formula  symmetry  case  method  remark  result
bare molybdenum(110)  -  inhibitor layer of HCOOH (bound by HCOOH → CHO2* + ½ H2), 1.54 nm² supercell, coverage of 0.7 molecules/nm²  r2SCAN+rVV10  -  Φ 4.63 eV
the reaction BC* → B* + C* on Al-terminated Al3Ti(110)  -  -  rev-vdW-DF2  not checked against measurements; the surface itself rearranges  surface reaction energy ΔE, each adsorbate in its own cell 1.61 eV
alpha-quartz SiO2  -  Si-site Al next to Si-site As, charge -1, spin 1/2, about C1 symmetry, nucleus: As with 4 O at 1.69 to 1.85 Å, part of the defect and with the most spin  PBEsol on HSE06 geometries  this charge is never the stable one  ⁷⁵As NQCC -102 MHz; net spin within the atom's Voronoi cell 0.378 electrons
beta-Ga2O3  C2/m  Ga-site Hg, Ga site with 6 O ligands, mean bond length 2.00 Å, net spin moment 1 μB when the charge is 0 and 0 μB when it is -1  DD-r2SCAN  such values missed their lab check  relaxation energy in charge state 0, from the equilibrium geometry of charge state -1 0.99 eV; electron–phonon coupling strength (Huang–Rhys factor) in charge state 0, from the geometry of charge state -1 30; effective phonon energy ħΩ in charge state 0, along the 0/-1 configuration coordinate 26 meV; relaxation energy in charge state -1, from the equilibrium geometry of charge state 0 1.12 eV; electron–phonon coupling strength (Huang–Rhys factor) in charge state -1, from the geometry of charge state 0 36; effective phonon energy ħΩ in charge state -1, along the 0/-1 configuration coordinate 26 meV
yttrium-doped wurtzite Al0.75Sc0.25N (16.7% of cation sites)  -  (0001) layer biaxially strained by +3%, one Al28Sc12Y8N48 quasirandom cell, no configurational averaging  r2SCAN+rVV10  -  average Born effective charge of Al perpendicular to the c axis 2.66 e; average Born effective charge of Al along the c axis 2.82 e; average Born effective charge of Y perpendicular to the c axis 3.19 e; average Born effective charge of Y along the c axis 3.52 e; average Born effective charge of Sc perpendicular to the c axis 2.99 e; average Born effective charge of Sc along the c axis 3.43 e
clean (0001) surface of cobalt  -  Cl atom (in Cl4Mo; bonded to Mo, and to 3 Co of the surface) of reacted MoCl5 (split into Cl4Mo (on Co) and Cl (on Co)), surface concentration Γ = 1.19 nm⁻²  r2SCAN ΔSCF on r2SCAN+rVV10 geometries  its lab check passed, but had no case like this; other products may be lower  binding energy of the Cl 2p3/2 photoemission line (zero at the Fermi level, calibrated using one measured line) 198.95 eV
bare tungsten(110)  -  reaction Mo(PhEt)2 → C16H19Mo* + H* (by C-H scission; Mo(PhEt)2 = bis(ethylbenzene)molybdenum) at a full inhibitor layer of bis(dimethylamino)dimethylsilane (bound by SiMe2(NMe2)2 → SiC4H12N* + C2H6N*; 1.3 per nm²), 1.48 nm² supercell, gas pressure 10 Pa  transition-state theory on rev-vdW-DF2//r2SCAN+rVV10  not checked against measurements; the inhibitors move aside, over an unknown barrier; with estimated vibrations  activation energy for reaction out of the adsorbed state from the Arrhenius equation at 250 °C 0.99 eV; decadic logarithm of the rate coefficient in s⁻¹ for reaction out of the adsorbed state at 250 °C 2.1; log10(k_−1/s⁻¹) for the reverse step at 250 °C 1.2
interface model of orthorhombic Hf0.5Zr0.5O2(100) on a-SiO2  -  Hf atom (bonded to 6 O at 2.05 to 2.10 Å; 2.2 Å from the defect's centre; 4.1 Å into the orthorhombic Hf0.5Zr0.5O2 from the interface) at an O vacancy (charge +2; 5.7 Å into the orthorhombic Hf0.5Zr0.5O2 from the interface) in a stack  r2SCAN ΔSCF on HSE06 geometries  atoms' shifts narrowly missed their lab check; one small model of the interface; the alloy is an ordered stand-in; atoms move off their sites; the defect has rebonded away from its first site; the frozen core made Hf's shifts 21% too large in test molecules  core-level Hf 4f binding-energy shift (relative to the mean line inside the orthorhombic Hf0.5Zr0.5O2 without the defect) 0.23 eV
dissociation of SiH2N(C(CH3)(NCH(CH3)2))(CH(CH3)2)* into SiHN(C(CH3)(NCH(CH3)2))(CH(CH3)2)* and H* on Ni/Si-terminated NiSi(111)  -  -  harmonic transition-state theory on rev-vdW-DF2  this method missed its lab check on barriers; the surface itself rearranges  base-10 logarithm of the forward reaction rate constant in s⁻¹ at 200 °C 10.9; base-10 logarithm of the forward reaction rate constant in s⁻¹ at 300 °C 11.1; base-10 logarithm of the forward reaction rate constant in s⁻¹ at 400 °C 11.3; log10 of the reverse rate constant in s⁻¹ at 300 °C, per site at unit coverages 6.6
amorphous HfO2 surface bearing 6.7 OH groups per nm²  -  reaction O-H* + HfCl4 → O-HfCl3* + HCl at a full inhibitor layer of trimethoxy(phenyl)silane (bound by SiPh(OMe)3 + H* → SiC8H11O2* + CH4O; 2.5 per nm²), 1.19 nm² of surface per supercell  HSE06-D3(BJ)//r2SCAN+rVV10  not checked against measurements; one patch of a glass that a learned potential made; other bonds change too  energy change of reaction from isolated reactants to adsorbed products 0.08 eV; reaction energy including product desorption, relative to the separated reactants 0.18 eV
wurtzite GaN with Be on 8.33% of the cation sites and Ge on 8.33% of the cation sites  -  stress-free, one quasi-random Ga40Be4Ge4N48 cell  r2SCAN+rVV10  -  effective CN of N 3.9; d_mean(N), bond length 1.920 Å
amorphous In-Zn oxide (In:Zn = 1:3)  -  Zn atom (bonded to 4 O; 3.27 Å from the defect) at an O vacancy (charge 0; the missing O was bonded to 2 In and 2 Zn; nearest metals In at 1.4 Å, Zn at 2.1 Å, In at 2.7 Å, Zn at 3.2 Å and Zn at 3.3 Å)  r2SCAN  such values missed their lab check; a learned potential made the glass; includes a lasting rearrangement of the glass  ⁶⁷Zn NMR quadrupolar coupling parameter C_Q -25.7 MHz; η (EFG) 0.53